First-principles data

Ba3SrCu2O4Se2 (I4mm); PBEsol; longitudinal sound speed in the polycrystalline material: 4.363 km s⁻¹; vt (polycrystal): 2.453 km s⁻¹; ΘD (elastic): 304.7 K
ScZrMn4 (F-43m); HSE06 (remark: doubtful); longitudinal sound speed in the polycrystalline material: 5.063 km s⁻¹; vt (polycrystal): 2.940 km s⁻¹; ΘD (elastic): 360.4 K
Ti3NbAl4 (Pm); PBEsol; longitudinal sound speed in the polycrystalline material: 7.109 km s⁻¹; vt (polycrystal): 4.030 km s⁻¹; ΘD (elastic): 529.8 K
ordered CaMg2Te2.5S0.5 (C2/m); PBEsol; longitudinal sound speed in the polycrystalline material: 4.398 km s⁻¹; vt (polycrystal): 2.528 km s⁻¹; ΘD (elastic): 282.0 K